Computed values

## CF3C(O)O_ads on rhodium (111)
rev-vdW-DF2 results
minimum adsorbate–surface O–Rh distance: 2.10 angstrom
oxygen–carbon bond length in the adsorbate: 1.26 angstrom
intramolecular C–C bond length of the adsorbed species: 1.55 angstrom
longest carbon-fluorine bond length in the adsorbate: 1.35 angstrom